Computed values

| Compound | Case | Method | Remark | Mean ICOHP of the intact C–C back bonds before modification, for surface C bonded to 1 F of the added atoms [eV] | Mean ICOHP of the intact C–C back bonds after modification, for surface C bonded to 1 added F [eV] |
|---|---|---|---|---|---|
| diamond(111), with one H on each top C atom, after replacing 9.1 H per nm² by F | surface area of 0.88 nm² per cell | r2SCAN+rVV10 | from a provisional projection | -10.78 | -10.91 |